formula & case & functional & remark & result \\
\hline
α-cristobalite SiO2(101) with 4.9 single silanols per nm² & reaction O-H* + BCl3 + NMe3 → O-BCl2* + NMe3·HCl (first ligand exchange), 1.63 nm² cell & RPBE//r2SCAN+rVV10 & not checked against measurements & co-adsorption energy of both molecules before reaction (negative if bound) -0.61 eV; reaction energy (from the separated reactants to the separated products, at the best site found) -0.73 eV \\
β-Si$_3$N$_4$(10-10) surface with 4.5 NH$_2$ groups and 4.5 NH groups per nm² & etch step (*N)3Si(OH) + H2O(g) + H2O(g) → (*N)2Si(OH)2 + *NH + H2O(g) (H2O breaking the Si-N back bond, with a second H2O as the proton's relay), cell area 1.32 nm² & rev-vdW-DF2//r2SCAN+rVV10 & not checked against measurements & co-adsorption energy of both molecules before reaction (negative if bound) -1.23 eV; reaction energy (from the separated reactants to the separated products) 0.30 eV; reaction energy (from the separated reactants to the separated products, at the best site found) -0.38 eV; reaction energy (from the separated reactants to the adsorbed products, before desorption) 0.01 eV \\